Simulation summary

We ran transition-state theory on RPBE//r2SCAN+rVV10 on the etch step *Co + *Cl → CoCl(g) (the Co is an adatom, and takes Cl from the terrace) on Co(0001) bearing 1.2 terrace Cl per nm² (0.84 nm² supercell) (remark: not checked against measurements; the products lie above the transition state) and found that its log10 of the rate constant of crossing the barrier in s⁻¹ (25 °C) is 8.2, its log10 of the rate constant of crossing the barrier in s⁻¹ (250 °C) is 10.2 and its log10 of the rate constant of crossing the barrier in s⁻¹ (600 °C) is 11.3.
We ran HSE06 on r2SCAN+rVV10 geometries on rs-AlN with 8.33 cation% Mg and 8.33 cation% Si (zero stress, one Al40Mg4Si4N48 special quasirandom structure (SQS)) (remark: this method missed its lab check) and found that its computed band gap (counting any defect levels) is 5.2 eV.
When the reaction O-[C3H9Si]* + InCp → O-In* + [C3H9Si]C5H5 (InCp = (cyclopentadienyl)indium) at a full inhibitor layer of (dimethylamino)trimethylsilane (bound by SiMe3(NMe2) + H* → SiC3H9* + C2H7N; 2.8 per nm²) on amorphous SiO2 with 4.1 OH/nm² (surface cell area 1.45 nm²) is calculated with rev-vdW-DF2//r2SCAN+rVV10 (remark: not checked against measurements; one patch of a glass that a learned potential made; the slab has a lower form), the transition-state energy (relative to the separated reactants) is 2.09 eV, the activation barrier (from the adsorbed state) is 2.46 eV, the reaction energy (from the separated reactants to the adsorbed products) is 0.75 eV and the reaction energy (from the separated reactants to the separated products) is 1.19 eV.
We ran r2SCAN on an O atom (bonded to 3 In; 3.20 Å from the defect) at an O vacancy (charge 0; the missing O was bonded to 4 In; nearest metals In at 2.1 Å, In at 2.2 Å, In at 2.6 Å, In at 2.7 Å and Zn at 3.3 Å) in amorphous In-Zn mixed oxide with a molar In-to-Zn ratio of 5:1 (remark: such values missed their lab check; a learned potential made the glass; the structure isn't a minimum in HSE06) and found that its quadrupole coupling C_Q of ¹⁷O is 5.85 MHz and its field-gradient asymmetry η is 0.24.
We ran LAK on r2SCAN geometries on an In atom (bonded to 5 O; 2.49 Å from the defect) at interstitial H (charge -1; as a hydroxyl; nearest metals Ga at 2.4 Å, In at 2.5 Å, In at 2.8 Å, Ga at 2.9 Å and Ga at 3.0 Å) in amorphous In-Ga mixed oxide with a molar In-to-Ga ratio of 1:2 (remark: such values missed their lab check, which had only other elements; a learned potential made the glass; it may ionize in a larger cell; metals trap two of the electrons, and in HSE06 such forms are almost never as stable as charge +1) and found that its quadrupole coupling C_Q of ¹¹⁵In is -337 MHz.
When m-phase HfO2 (P21/c) containing lanthanum at 6.25% and tungsten at 3.12% of all cations (zero stress, one Hf29La2WO64 special quasirandom structure (SQS)) is calculated with r2SCAN+rVV10 (remark: not checked against measurements), the energy relative to the polar Pca21 phase is -21.9 meV per formula unit.
When the aqueous YCl2(H2O)-OY(OH)2(H2O) + H2O2 reaction (Y–O cleaved, etchant O–O bond preserved, Y2O3 cluster model) (explicit solvation by 3 further H2O, 1 mol dm⁻³ etchant, mechanism in which the metal first coordinates the new ligand) is calculated with r2SCAN-D4/SMD//B3LYP-D4 (remark: this method missed its lab check; the metal has fewer neighbors than in many solids, so may react far more easily than its film; the metal may hold too few waters; ωB97M-V's barriers on metals are below measured ones; forms with a further bridge, which can be much lower, were left out), the Gibbs energy barrier at 25 °C (largest rise from the reactants or any minimum reached first) is 38.1 kJ/mol and the log10 of the Eyring rate per bond in s⁻¹ (25 °C, 1 mol/L of etchant) is 6.1.
We ran LAK on r2SCAN geometries on an O atom (bonded to 3 In and 1 Zn at 2.07 to 2.18 Å) in amorphous In-Ga-Zn oxide (In:Ga:Zn = 2:1:2) (defect-free, quenched sample 4) (remark: such values missed their lab check; a learned potential made the glass) and found that its quadrupole coupling C_Q of ¹⁷O is 1.47 MHz.